First-principles data

[r²SCAN] cubic Mo3RhN in Pm-3m: elastic constant (C11) = 567 GPa, elastic constant (C12) = 163 GPa, elastic constant (C44) = 118 GPa
[HSE] trigonal CsTlTiF6 in P312: theoretical least direct gap = 5.33 eV, theoretical band gap with spin-orbit coupling = 5.26 eV, theoretical least direct gap with spin-orbit coupling = 5.30 eV
[r2SCAN+rVV10] NiMn2Se5 in Cmcm: theoretical band gap = 0.00 eV
[r²SCAN] monoclinic Mg3Pd2In4 in C2/m: reflectance (450 nm) = 70 %, reflectance (550 nm) = 71 %, reflectance (633 nm) = 71 %, reflectance (650 nm) = 72 %